First-principles data

With r2SCAN on r2SCAN+rVV10 geometries, we obtain for intact adsorbed CHF3 on bare m-HfO2(001) surface (coverage 0.95 per nm²) (remark: the surface is metastable, as it has a lower form; a bond of the surface opens) a change in vacuum level on adsorption (after minus before) of -0.29 eV.